DFT results

AlScCu2Sr2N2 (space group #74) / SOGGA11 (remark: doubtful: it includes the strain energy of another functional's geometry) / ΔH_mix relative to SrCuAlN (P4/nmm) and SrCuScN (P4/nmm) 13.19 meV per atom
AlSc3Cu4Sr4N4 (space group #107) / SOGGA11 (remark: doubtful: it includes the strain energy of another functional's geometry) / ΔH_mix relative to SrCuAlN (P4/nmm) and SrCuScN (P4/nmm) 5.631 meV per atom